Ge3S5Se [Cm] was studied in HSE06+D3(BJ), where its volume per atom equals 19.2 Å³ per atom.